Within HSE06 with spin-orbit coupling where it matters, at 300 K, Be2SeS [P63mc] is found to have a density-of-states mass of the holes in HSE06 of 0.61 mₑ.
Hg3BeSe4 [I-42m] was studied in HSE06 with spin-orbit coupling where it matters, at 300 K, where its density-of-states mass of the holes in HSE06 equals 0.46 mₑ.